{"compound": "KLiTa2O6", "space_group": "R3", "system": "W substituting for Ta (site 2 of 2), 1 in 8", "method": "GGA-PBE", "remark": "doubtful", "total spin moment ms of the cell [Bohr magnetons]": 0.332, "largest local magnetic moment (spin contribution) [Bohr magnetons]": 0.149}
{"compound": "B20 CoGe", "space_group": "P213", "system": "Ga substituting for Ge, 1 in 16", "method": "GGA-PBEsol", "energy of substitution [eV]": -0.14}